Simulation summary

Crystal	Space group	Functional	Volume [Å³ per atom]
Hg5Te6Tl2	C2/c	r²SCAN	39.0